DFT results

PET-MAD predicts that Hf5Ge4 (space group Pnma) (temperature: 1200) has a maximum minus minimum axial CTE (300–1200 K, uMLIP MD) of 1.2 ppm/K.

PET-MAD gives tetragonal NiRhAs (space group #129) (temperature: 1200) a maximum minus minimum axial CTE (300–1200 K, uMLIP MD) of 3.1 ppm/K.

PET-MAD predicts that BaZnBiAs (space group I4/mmm) (temperature: 1200) has a maximum minus minimum axial CTE (300–1200 K, uMLIP MD) of 11.2 ppm/K.

PET-MAD gives orthorhombic Y3Rh2Si3 (space group #63) (temperature: 1200) a maximum minus minimum axial CTE (300–1200 K, uMLIP MD) of 14.4 ppm/K.

PET-MAD predicts that Ca3Ga2P4 (space group C2/c) (temperature: 1200) has a maximum minus minimum axial CTE (300–1200 K, uMLIP MD) of 9.2 ppm/K.